Calculated properties

PET-OMat-S (machine-learned potential) run on monoclinic Au₂Ga₄Sr₃ (No. 12) finished: atomic volume = 25.5 Å³/atom
HSE06 run on Co5NiAg2 (Cm), neutral Co vacancy (site 1 of 5), 24-atom cell finished: D(E) averaged from about 0.4 eV below to about 0.4 eV above E_F = 0.265 states/eV per atom, spin polarization around the Fermi energy = -19.57 %, total spin magnetic moment of the cell = 30.65 Bohr magnetons, maximum local spin moment = 2.167 Bohr magnetons
LDA run on Pt4NiAl2Co3 (Amm2) finished: D(E) averaged from about 0.4 eV below to about 0.4 eV above E_F = 1.113 states/eV per atom, spin polarization around the Fermi energy = -50.05 %, maximum local spin moment = 1.609 Bohr magnetons
mBEEF run on PtAu4Ag (Cmmm), neutral Pt vacancy, 36-atom cell, from the pure elements (remark: doubtful: it includes the strain energy of another functional's geometry) finished: defect formation enthalpy ΔH_f = 0.26 eV
HISS run on orthorhombic AlAsIn₄Sb₄ (No. 44), (1 0 0) surface plane, 9.0 Å thin film finished: calculated E_g = 1.47 eV
r2SCAN+D3(BJ) run on triclinic Pt₅Se₇Te₃ (No. 1), Br-on-Te substitution (Br(Te)) (site 3 of 3), site fraction 1/6 finished: unit-cell parameter a = 3.822 angstrom, cell length b = 6.447 angstrom, c-axis length = 14.22 angstrom, mean distance between the dopant and its 3 nearest neighbours = 2.660 angstrom, change in cell volume per atom = -0.113 %
r2SCAN+D3(BJ) run on InSiTe3 (P-31m), Zn substituting for In, 1 in 6 finished: unit-cell parameter a = 7.032 angstrom, c-axis length = 7.193 angstrom, mean distance between the dopant and its 6 nearest neighbours = 2.917 angstrom, change in cell volume per atom = -1.791 %
GAM run on α-germanium nitride, Li-on-Ge substitution (Li(Ge)) (site 1 of 2), site fraction 1/12 (remark: doubtful: it includes the strain energy of another functional's geometry) finished: energy of substitution = 4.63 eV
r2SCAN run on cubic Cu₂MgSc (No. 225) finished: unit-cell parameter a = 6.348 angstrom
r2SCAN run on L12 Fe₃Ge, Zn-on-Ge substitution (Zn(Ge)), Zn doping level: 12.5% finished: D(E) averaged from about 0.4 eV below to about 0.4 eV above E_F = 0.466 states/eV per atom, spin polarization around the Fermi energy = -5.27 %, total spin magnetic moment of the cell = 61.24 Bohr magnetons, maximum local spin moment = 2.713 Bohr magnetons
HSE12s run on orthorhombic LuFeO3 (Pnma), (100) surface, 11.0 Å film finished: net magnetization = 1.00 μB/atom
r2SCAN run on orthorhombic N₆OP₄ (No. 58), Ge-on-P substitution (Ge(P)) (next to 4 N), site fraction 1/16 (remark: doubtful) finished: energy of substitution = 3.59 eV